transition-state theory on rev-vdW-DF2//r2SCAN+rVV10 (no better than guessing on published processes) run on bare Mo(110) surface versus an amorphous Si3N4 surface with 4.3 NH2 per nm² and 4.3 NH per nm², initial uptake of bis(tert-butylimido)bis(dimethylamido)molybdenum after the inhibitor butanal (100 Pa; a layer with a one-molecule gap in each cell wherever it stays), precursor pressure at the surface 10 Pa (remark: this method missed its lab check on sticking probabilities; first steps on ideal surfaces, not a film's selectivity; one patch of a glass that a learned potential made; the slab has a lower form; this approach missed its lab check on selectivity; uptake on Mo(110) may be too low) finished: log10 of the ratio of the uptake rate on Mo(110) to that on Si3N4 at 150 °C = -60.3, log10 of the ratio of the uptake rate on Mo(110) to that on Si3N4 at 250 °C = -49.2, log10 of the ratio of the uptake rate on Mo(110) to that on Si3N4 at 350 °C = -41.7